DFT results

- amorphous SiBCN with 8% H (modelled as Si28B24N54C8H10), reaction B-C + NH3 → B-NH2 + H-C of one molecule with one B-C bond, at one 1.55 Å bond picked as typical, with the attacked B bonded to 2 N and 1 C, and the leaving C to 2 B and 2 Si at angles of 99°, 111° and 118° to the bond: r2SCAN on r2SCAN+rVV10 geometries (remark: barely checked against measurements; the glass is a bond-switching model; other bonds change too; this glass's gap and easiest reactions may be those of defects; probably about 0.2 eV too low, to judge by coupled cluster on molecules; includes the molecule's move from another atom, where it may react more easily) E_TS − E(lowest state of the molecule beside the bond) 2.90 eV
- amorphous Si₃N₄ with 4.3 NH₂ and 4.3 NH per 100 Å² of surface, reaction W(CO)6 → W(CO)5* + CO, A = 1.16 nm² per cell: rev-vdW-DF2//r2SCAN+rVV10 (remark: r2SCAN+rVV10 missed its lab check on barriers; its edge-sharing tetrahedra may be unusually reactive; one patch of a glass that a learned potential made; the slab has a lower form) E_a from the adsorbed state 1.27 eV, transition-state level, with the zero of energy at the separated reactants 0.80 eV